| crystal | symmetry | case | functional | remark | E_f [eV] |
|---|---|---|---|---|---|
| Ti2WNb2C5 | R3m, no. 160 | neutral Ti monovacancy (site 2 of 2), 40-site supercell, all Δμ = 0 relative to the elemental phases | TM | doubtful: it includes the strain energy of another functional's geometry | 7.11 |
| CdZn7S7Se | P3m1, no. 156 | neutral S monovacancy (site 4 of 7), 48-site supercell, all Δμ = 0 relative to the elemental phases | r2SCAN | - | 4.27 |
| Sr4Bi2Sb | I-42d, no. 122 | neutral Sb monovacancy, 28-site supercell, all Δμ = 0 relative to the elemental phases | PET-MAD-S 1.6 (machine-learned potential) | - | 0.90 |
| SrIn8 | I4/mmm, no. 139 | neutral Sr self-interstitial, indium-rich, 27 atoms/cell | MS-PBEl | doubtful: it includes the strain energy of another functional's geometry | 1.30 |
| In3Ga5Se4S4 | P1, no. 1 | neutral Se monovacancy (site 1 of 4), 32-site supercell, all Δμ = 0 relative to the elemental phases | r2SCAN+rVV10 | doubtful: it includes the strain energy of another functional's geometry | 2.24 |
| TiTa3NbC5 | Cm, no. 8 | neutral Ta monovacancy (site 3 of 3), 30-site supercell, all Δμ = 0 relative to the elemental phases | r2SCAN | - | 4.67 |
| PbCd2Se3 | C2/c, no. 15 | neutral Cd monovacancy (site 1 of 2), 36-site supercell, all Δμ = 0 relative to the elemental phases | SevenNet-0+D3(BJ) (machine-learned potential) | - | 1.64 |
| HfCrFeAl | F-43m, no. 216 | neutral Al on the Hf site, 32-site supercell, all Δμ = 0 relative to the elemental phases | r2SCAN | doubtful | 0.69 |
| Pt13Ag3 | P-6m2, no. 187 | neutral Pt monovacancy (next to 2 Ag and 10 Pt), platinum-rich, 48 atoms/cell | PBEsol | - | 1.22 |
| La2AgAu3Sn4 | P-4m2, no. 115 | neutral Sn monovacancy (site 1 of 3), 30-site supercell, all Δμ = 0 relative to the elemental phases | PBEsol | - | 1.08 |
| Cr3N | P312, no. 149 | neutral He interstitial, nitrogen-rich, 24 atoms/cell | PBEsol | - | 3.62 |
| Cu2InAlO4 | C2/m, no. 12 | neutral In monovacancy, 32-site supercell, all Δμ = 0 relative to the elemental phases | LDA | doubtful: it includes the strain energy of another functional's geometry | 5.46 |